Computed values

| formula | functional | remark | refractive index | birefringence |
|---|---|---|---|---|
| phenacite-type Li2MoO4 | RPBE | of the electrons alone, at long wavelengths | 1.65 | 0.00816 |